Simulation summary

| Formula | Space group | Case | Theory | Remark | Result |
|---|---|---|---|---|---|
| native-oxide model for ruthenium consisting of a disordered RuO₂ layer on Ru(0001) with 3.8 OH per square nanometre | - | reaction pyridine → C5H4N* + H* (by C-H scission), 1.57 nm² cell | optB88-vdW//r2SCAN+rVV10 | not checked against measurements; its electronic state is in doubt; one patch of a glass that a learned potential made | reaction energy (from the separated reactants to the adsorbed products) -0.37 eV |
| zinc-blende AlAs | F-43m | interstitial B, charge +1 | PBEsol | from a small supercell, whose images affect the defect strongly; rough, as it relaxed to another structure than r2SCAN's; that move may be an artifact of one k-point | distance from B to As (the nearest As) 1.91 Å; distance from B to Al (the nearest Al) 2.15 Å; distance from B to Al (the 2nd to 4th nearest Al) 2.51 Å |
| the gas-phase dissociative electron attachment e⁻ + SiH2(OH)2 → SiH2(OH) + OH⁻ | - | - | B2GP-PLYP-D3(BJ)//ωB97X-D3(BJ) | not checked against measurements | thermochemical threshold energy at 0 K 3.82 eV |
| clean (001)-oriented slab of monoclinic WO₃ | - | ligand transfer O* + SF4 → O-SF3* + F*, which hands F to a top W atom (originally bonded to 5 O), 1.08 nm² cell | HSE06-D3(BJ)//r2SCAN+rVV10 | not checked against measurements; a higher saddle may lie on the way; a lower path may exist | activation barrier (from the adsorbed state) 1.60 eV; transition-state energy (relative to the separated reactants) 0.93 eV; reverse barrier 0.86 eV; overall barrier (largest rise from any state to a later one) 1.60 eV |
| a-HfO₂ (6.7 OH/nm²) | - | reaction MoO2Cl2 → MoO2Cl* + Cl* at a full inhibitor layer of trimethoxy(propyl)silane (bound by Si(nPr)(OMe)3 + H* → SiC5H13O2* + CH4O; 2.5 per nm²), less one molecule per cell,, 1.19 nm² cell | optB88-vdW//r2SCAN+rVV10 | not checked against measurements; one patch of a glass that a learned potential made | reaction energy (from the separated reactants to the adsorbed products) -1.44 eV |
| alpha-quartz SiO2 | P3221 | interstitial Cu, charge +2, spin 1/2, about C1 symmetry, nucleus: Cu with 4 O at 1.89 to 2.26 Å, part of the defect and with the most spin | DD-PBE0 on HSE06 geometries | - | net spin on the atom (in its Voronoi cell) 0.853 electrons |
| amorphous InGaZnO4 (cooled at 270 K/ps) | - | O atom (bonded to 1 In and 2 Ga; 3.42 Å from the defect) at interstitial H (charge -1; as a hydroxyl; nearest metals Zn at 2.6 Å, Zn at 2.7 Å, Zn at 2.8 Å, In at 2.9 Å and In at 3.3 Å) | r2SCAN | such values missed their lab check; a learned potential made the glass; metals trap two of the electrons, and in HSE06 such forms are almost never as stable as charge +1; includes a lasting rearrangement of the glass | quadrupole coupling C_Q of ¹⁷O 5.61 MHz; field-gradient asymmetry η 0.33 |
| removal of one iodine atom from an isolated ZrI₂ molecule to leave ZrI | - | - | B2GP-PLYP-D3(BJ)//ωB97X-D3(BJ) | not checked against measurements; a ground state's spin is unsure | bond dissociation energy at 0 K 4.05 eV |